First-principles data

[BEEF-vdW] TiNbAl2 in P4/mmm, 1/1 superlattice: compression modulus = 131 GPa
[SevenNet-l3i5 (machine-learned potential)] LaLuK2F8 in P4/mmm, 1/1 superlattice: compression modulus = 60 GPa